Task: estimate the r2SCAN meta-GGA result for Ti4ReN5 (space group I4/m).
Answer: shear modulus G 119 GPa and Young modulus 317 GPa

Task: estimate the r²SCAN+rVV10 result for trigonal O6PdSe2 (space group P-3, #147).
Answer: shear modulus G 31 GPa and Young modulus 78 GPa

Q: What does r²SCAN+rVV10 give for cubic As8Ga12Ge14Rb5 (space group F-43m, #216)?
A: The shear modulus G is 40 GPa and the Young modulus is 97 GPa.

Q: What does r²SCAN+rVV10 give for rhombohedral CsSc3Te4 (space group R-3m, #166)?
A: The shear modulus G is 25 GPa and the Young modulus is 63 GPa.

Task: estimate the r2SCAN meta-GGA result for tetragonal InIr2La2 (space group P4/mbm, #127).
Answer: shear modulus G 30 GPa and Young modulus 81 GPa

Q: What does r2SCAN meta-GGA give for hexagonal hafnium molybdate (space group P6_3/m, #176)?
A: The shear modulus G is 5 GPa and the Young modulus is 13 GPa.

Task: estimate the r2SCAN meta-GGA result for TaNb2N3 (space group P-62m).
Answer: shear modulus G 238 GPa and Young modulus 580 GPa

Q: What does r2SCAN meta-GGA give for rhombohedral Co3NiSn6Te6 (space group R-3, #148)?
A: The shear modulus G is 48 GPa and the Young modulus is 120 GPa.

Task: estimate the r2SCAN meta-GGA result for triclinic Mo2O36Sc17TaTc (space group P1, #1).
Answer: shear modulus G 82 GPa and Young modulus 214 GPa

Q: What does r2SCAN meta-GGA give for hexagonal Hf2HgN3Zr2 (space group P6_3/mmc, #194)?
A: The shear modulus G is 93 GPa and the Young modulus is 240 GPa.

Q: What does r2SCAN meta-GGA give for rhombohedral HPt3Tb (space group R3m, #160)?
A: The shear modulus G is 68 GPa and the Young modulus is 182 GPa.

Q: What does r²SCAN+rVV10 give for hexagonal AuSn2Zr6 (space group P-62m, #189)?
A: The shear modulus G is 56 GPa and the Young modulus is 146 GPa.

Task: estimate the r2SCAN meta-GGA result for tetragonal AlCdGeInP4 (space group I-4, #82).
Answer: shear modulus G 41 GPa and Young modulus 105 GPa

Task: estimate the r2SCAN meta-GGA result for orthorhombic BaCuLuSe3 (space group Cmcm, #63).
Answer: shear modulus G 29 GPa and Young modulus 74 GPa

Q: What does r2SCAN meta-GGA give for rhombohedral HfP2Sr (space group R-3m, #166)?
A: The shear modulus G is 57 GPa and the Young modulus is 140 GPa.

Q: What does r2SCAN meta-GGA give for monoclinic Hf2S3 (space group C2/m, #12)?
A: The shear modulus G is 55 GPa and the Young modulus is 138 GPa.

Q: What does r2SCAN meta-GGA give for cubic BrCd26CuSe26 (space group F-43m, #216)?
A: The shear modulus G is 15 GPa and the Young modulus is 41 GPa.

Q: What does r²SCAN+rVV10 give for monoclinic As2Co4GaGe (space group Pm, #6)?
A: The shear modulus G is 96 GPa and the Young modulus is 239 GPa.

Task: estimate the r²SCAN+D4 result for orthorhombic Ge2H2Si5 (space group Aem2, #39).
Answer: shear modulus G 14 GPa and Young modulus 36 GPa

Task: estimate the r2SCAN meta-GGA result for orthorhombic As2Cs2Ni (space group Cmcm, #63).
Answer: shear modulus G 10 GPa and Young modulus 26 GPa

Q: What does r2SCAN meta-GGA give for tetragonal Sc2Si2W (space group P4/mbm, #127)?
A: The shear modulus G is 102 GPa and the Young modulus is 246 GPa.

Q: What does r2SCAN meta-GGA give for tetragonal vanadium disulfide (space group I-4m2, #119)?
A: The shear modulus G is 27 GPa and the Young modulus is 68 GPa.

Task: estimate the r2SCAN meta-GGA result for cubic Cd2Cr3IrS8 (space group P4_332, #212).
Answer: shear modulus G 35 GPa and Young modulus 93 GPa

Q: What does r2SCAN meta-GGA give for hexagonal AsB4N3Zr6 (space group P-6m2, #187)?
A: The shear modulus G is 141 GPa and the Young modulus is 349 GPa.